Crystal; Space group; Method; Result
Ni2Pt3Ag; P-3m1; r2SCAN; "permittivity at 633 nm (ε1) -13; permittivity at 633 nm (ε2) 18"
Ca2Au5Zn5; Pmmm; r2SCAN; "nearest neighbours (Au–Zn) 2.65 Å; nearest neighbours (Zn–Zn) 2.65 Å; nearest neighbours (Ca–Au) 3.02 Å"
Ho2GeI2; R-3m; r2SCAN+rVV10 shifted to the HSE06 gap; "refractive index at 589 nm (across c) 2.77; refractive index at 589 nm (along c) 3.24"
Sc5RhIr4; P4/mmm; r2SCAN; volume 16.6 Å³ per atom
Y2IrPt3Ga4; P-4m2; r2SCAN; "field gradient Vzz (Y) 2.57 ×10²¹ V/m²; field gradient's asymmetry (Y) 0.40"
Na2ThNpN4; P2/m; r2SCAN shifted to the HSE06 gap; "refractive index at long wavelengths 2.57; electronic permittivity 6.60; refractive index at 589 nm 2.82; birefringence at long wavelengths 0.565; birefringence at 589 nm 0.706; onset of direct absorption at 1 per μm 2.52 eV"
Y5Sc4Pd4; I4/m; r2SCAN; "shear modulus 19.4 GPa; Young's modulus 53.0 GPa; Poisson ratio 0.37; density 5.55 g/cm³; hydrostatic bulk modulus 66.5 GPa; universal anisotropy index 0.74"
FrLiAm2O4; Cmcm; r2SCAN; formation energy -2.59 eV per atom